DFT results

crystal, symmetry, system, theory, remark, result
NbNiTe5, "Cmcm, #63", hole carriers, r2SCAN with spin–orbit coupling, "The undoped crystal's own electrons and holes change the coefficient by 10 μV/K or more up to 10²¹ per cm³ at 300 K, up to 10²¹ at 600 K and up to 10²¹ at 900 K, and the second set's often at heavier doping and lower temperature too. Those values, of which some even have their sign reversed, hang on the overlap, and on giving electrons and holes the same relaxation time. r2SCAN can close a real gap. HSE06 gives these bands no gap", Seebeck coefficient at 300 K and a carrier concentration of 1e+18 cm⁻³ 0 μV K⁻¹; Seebeck coefficient at 300 K and a carrier concentration of 1e+19 cm⁻³ 0 μV K⁻¹; Seebeck coefficient at 300 K and a carrier concentration of 1e+20 cm⁻³ -1 μV K⁻¹; Seebeck coefficient at 300 K and a carrier concentration of 1e+21 cm⁻³ -1 μV K⁻¹
HgCd3S4, P-43m, -, r2SCAN+rVV10, -, F_vib including zero-point energy at 50 K 30 meV/atom; F_vib including zero-point energy at 100 K 23 meV/atom; F_vib including zero-point energy at 200 K -1 meV/atom; F_vib including zero-point energy at 298 K -36 meV/atom; F_vib including zero-point energy at 600 K -185 meV/atom; F_vib including zero-point energy at 1000 K -442 meV/atom